At the SevenNet-0 (machine-learned potential) level, hafnium germanate (#65) (remark: without LO-TO splitting) shows a top optical phonon of 767 cm⁻¹.